Computed values

With r2SCAN, we obtain for TaCuF<sub>6</sub> [R-3, no. 148] an average Bader volume per Cu atom of 11.7 Å^3, an average Bader volume per Ta atom of 8.9 Å^3 and an average Bader volume per F atom of 15.1 Å^3. Calculations on YAlTe2 [Pm] with r²SCAN+rVV10 yield an average Bader volume per Y atom of 16.4 Å^3, an average Bader volume per Al atom of 15.2 Å^3 and an average Bader volume per Te atom of 37.1 Å^3. Calculations on SnPd<sub>3</sub>La<sub>4</sub> [Pmm2, no. 25] with r2SCAN yield an average Bader volume per La atom of 24.5 Å^3, an average Bader volume per Pd atom of 29.1 Å^3 and an average Bader volume per Sn atom of 34.1 Å^3. Calculations on CrCsCl<sub>3</sub> [C2/c, no. 15] with r²SCAN+U+rVV10 yield an average Bader volume per Cs atom of 36.6 Å^3, an average Bader volume per Cr atom of 11.2 Å^3 and an average Bader volume per Cl atom of 29.7 Å^3. Calculations on InSbTe<sub>3</sub> [R3m, no. 160] with r²SCAN+rVV10 yield an average Bader volume per In atom of 20.3 Å^3, an average Bader volume per Sb atom of 25.6 Å^3 and an average Bader volume per Te atom of 38.2 Å^3. With r²SCAN+rVV10, we obtain for MgTlBr<sub>3</sub> [Pnma, no. 62] an average Bader volume per Tl atom of 29.7 Å^3, an average Bader volume per Mg atom of 6.0 Å^3 and an average Bader volume per Br atom of 35.0 Å^3. Calculations on K2PdF4 [C2/m] with r2SCAN yield an average Bader volume per K atom of 18.6 Å^3, an average Bader volume per Pd atom of 21.4 Å^3 and an average Bader volume per F atom of 15.3 Å^3. Calculations on SrPdNpS3 [P21/m] with r2SCAN yield an average Bader volume per Sr atom of 18.9 Å^3, an average Bader volume per Pd atom of 18.6 Å^3, an average Bader volume per Np atom of 19.5 Å^3 and an average Bader volume per S atom of 28.2 Å^3.